Simulation summary

La₂LuScO₆ (space group No. 187), (112̄0) face, thickness t = 7.5 Å by DFT (PBEsol) => calculated band gap 2.88 eV